Computed values

Within MACE-MPA-0 (machine-learned potential), MgCoGeO4 (Imma) (+0.5% biaxial strain in the (010) plane) is found to have a cell volume per atom of 10.9 A^3/atom. Within MS2, trigonal In8 N5 P3 (P3m1) (remark: doubtful: it includes the strain energy of another functional's geometry) is found to have a formation energy of 0.10 eV/atom. Within DFT-PBE, monoclinic Al1 B1 N3 Y1 (P2_1) is found to have a density of 4.495 g/cm3, a mean distance to the closest neighbouring atom of 1.751 Å, an a of 5.305 Å, a unit-cell parameter b of 4.845 Å, a lattice parameter c of 5.455 Å and a β (conventional cell) of 117.3 °. orthorhombic O6 Si2 Ti1 (C222) was studied in GW (G₀W₀@PBE), where its theoretical E_gap equals 7.04 eV. Within DFT-PBEsol, MnP-type PdSi (Pnma) is found to have a density of states N(E) averaged over approximately E_F ± 0.2 eV of 0.278 states/eV per atom. tetragonal Ca1 F2 (P4_2/mnm) was studied in DFT-r2SCAN (remark: doubtful: it includes the strain energy of another functional's geometry), where its energy difference ΔE with respect to the fluorite structure equals 82.83 meV atom⁻¹. hexagonal Ge1 Si1 (P6_3/mmc) was studied in DFT-PBE, where its density equals 4.558 g/cm3, its mean distance to the closest neighbouring atom equals 2.640 Å, its a equals 3.812 Å, its lattice parameter c equals 5.833 Å and its minimum pair distance r_min around Si sites equals 2.640 Å. orthorhombic Ge1 O8 Si3 (Cmmm) was studied in DFT-PBE, where its compression modulus equals 253 GPa. rhombohedral Al1 Bi1 Lu1 O6 Sc1 (R3) was studied in DFT-PBE, where its compression modulus equals 147 GPa. hexagonal Al1 As1 N1 P1 (P-6m2) was studied in PBE+D3(BJ), where its cell volume per atom equals 16.2 A^3/atom. Within PET-OMat-S+D3(BJ) (machine-learned potential), Pd3P2S8 (P-3m1) (-1.5% biaxial strain in the (0001) plane) is found to have an E_strain of 0.977 meV atom⁻¹ and an average in-plane stress (σ_xx + σ_yy)/2 (tensile > 0) of -0.508 GPa. hexagonal S6 Si1 W6 Zn1 (P-6) was studied in DFT-PBE, where its density equals 9.255 g/cm3, its mean distance to the closest neighbouring atom equals 2.512 Å, its a equals 7.954 Å, its lattice parameter c equals 4.548 Å and its mean bond length between the S site and its 6 nearest neighbours equals 2.653 Å. cubic Mo1 Si1 (P2_13) was studied in DFT (LDA) (remark: doubtful: it includes the strain energy of another functional's geometry), where its formation energy equals -0.42 eV/atom. Within DFT-PBE, CuAu-ordered InGaP2 is found to have a formation energy of -0.30 eV/atom. Within PBE+D3, NaNO2 (Imm2) (+2% uniaxial strain along [010], other dimensions held) is found to have a CBM effective mass of 3.15 m_e. Within DFT-PBE, orthorhombic Nb1 Si4 Ti2 V1 (Pmmm) ((001) biaxial strain, ε = -1.5%) is found to have an a of 3.461 Å, a unit-cell parameter b of 4.332 Å, a lattice parameter c of 7.659 Å, a density of 5.089 g/cm3, a mean distance to the closest neighbouring atom of 2.560 Å and a minimum first-shell distance around Si of 2.524 Å. cubic perovskite RbPbI3 was studied in PBE+SOC, where its modulus of rigidity (Hill average) equals 5.97 GPa, its aggregate Young's modulus Y (VRH) equals 15.75 GPa, its elastic stiffness constant C11 equals 34.53 GPa, its elastic stiffness constant C12 equals 4.41 GPa and its elastic stiffness constant C44 equals 2.85 GPa. hexagonal Nb1 Se4 V1 (P-6m2) was studied in DFT-r2SCAN, where its total magnetic moment per atom equals 0.15 Bohr magnetons per atom. Within DFT-r2SCAN, CaSrO4 (I422) is found to have a formation energy of -1.97 eV/atom. Within DFT-HSE06, trigonal Ga1 In3 S2 Se2 (P3m1) ((0001) biaxial strain, ε = +3%) (remark: doubtful: the step to a band edge, which was taken from another method's bands, may not hold here) is found to have a theoretical lowest direct band-gap energy E_dir of 0.818 eV. Within revTPSS, orthorhombic Al2 B3 N4 P1 (Imm2) (sheared by +2.25% between the [001] and [100] axes) is found to have a theoretical lowest direct band-gap energy E_dir of 0.942 eV. Within MACE-MPA-0 (machine-learned potential), tetragonal Ca2 Hf1 O6 Zr1 (P4/mmm) (remark: without LO-TO splitting) is found to have a highest phonon wavenumber at q = 0 (without LO–TO splitting) of 828 cm-1. rhombohedral C2 Si3 (R-3m) was studied in DFT-PBEsol (remark: without LO-TO splitting), where its highest phonon wavenumber at q = 0 (without LO–TO splitting) equals 1018 cm-1. Within rev-vdW-DF2, Co2PAsSe6 (Cm) is found to have a mean bond length between the Co site and its 6 nearest neighbours of 2.398 Å. Within DFT-PBEsol, monoclinic Ag1 Cu5 Sn2 (Pm) ((010) biaxial strain, ε = +2%) is found to have a density of states N(E) averaged over approximately E_F ± 0.2 eV of 0.282 states/eV per atom, an E_strain of 4.152 meV atom⁻¹ and an average in-plane stress (σ_xx + σ_yy)/2 (tensile > 0) of 2.417 GPa. monoclinic Ge1 Si11 (Cm) ((001) plane strained biaxially by -2.4%, remaining dimensions unchanged) was studied in DFT-r2SCAN, where its theoretical lowest direct band-gap energy E_dir equals 0.897 eV. Within WC, trigonal Ga4 In1 N6 Y1 (P3m1) ((0001) biaxial strain, ε = -1.5%) is found to have a hole eff. mass (directional harmonic avg.) of 0.582 m_e. Within DFT-PBE, trigonal Al2 Ga3 In1 P6 (P3m1) is found to have a theoretical E_gap of 1.15 eV. A 2D sheet of S2 Se2 Si1 Sn1 was studied in DFT (LDA) (remark: doubtful), where its conduction band minimum below the vacuum level equals 6.12 eV. In the lab, unstrained Pt2 Si1 (I4/mmm) shows a density of 16.268 g/cm³ (X-ray). In the lab, unstrained Pt2 Si1 (α, ZrH2 type, I4/mmm) shows a = 3.933, c = 5.91 Å (at 34 at.% Si). tetragonal Pt2 Si1 (I4/mmm) ((001) biaxial strain, ε = -0.5%) was studied in DFT-PBEsol, where its a equals 3.910 Å, its lattice parameter c equals 5.981 Å, its density equals 15.19 g/cm3, its mean distance to the closest neighbouring atom equals 2.461 Å, its minimum first-shell distance around Pt equals 2.461 Å and its longest Pt–X distance (X = first-shell neighbor) equals 2.991 Å. Within DFT-PBEsol, tetragonal Al1 N4 Sc1 Y2 (P-42m) is found to have a hole eff. mass (directional harmonic avg.) of 1.232 m_e, a modulus of rigidity (Hill average) of 35.07 GPa, an aggregate Young's modulus Y (VRH) of 96.97 GPa, an elastic stiffness constant C11 of 180.5 GPa and an elastic stiffness constant C12 of 117.7 GPa. monoclinic Cl10 Sc7 (C2/m) was studied in DFT-r2SCAN, where its density of states N(E) averaged over approximately E_F ± 0.4 eV equals 0.462 states/eV per atom.